Simulation summary

SrCo4Pb2 (Fmmm)
functional: PBE
largest atomic spin magnetic moment: 1.520 μ_B